Calculated properties

| Formula | Case | Method | Net spin on the atom (in its Voronoi cell) [electrons] |
|---|---|---|---|
| monoclinic hafnium dioxide | N–Cu defect pair (N_O–Cu_i), charge +1, spin 1/2, on the O site with 3 Hf at a mean 2.08 Å, about C1 symmetry, nucleus: Cu with 1 N at 1.90 Å, 3 O at 1.94 to 1.95 Å and 2 Hf at 2.52 to 2.54 Å, part of the defect and with the most spin | r²SCAN on HSE06 geometries | 0.510 |
| 3C-carborundum | P–vacancy defect pair (P_Si–Va_Si), 3C polytype, charge 0, spin 3/2, about Cs symmetry, nucleus: Si with 4 C at 1.84 to 1.90 Å, 1.84 Å from the atom with the most spin, mean of 2 alike | r²SCAN on HSE06 geometries | 0.006 |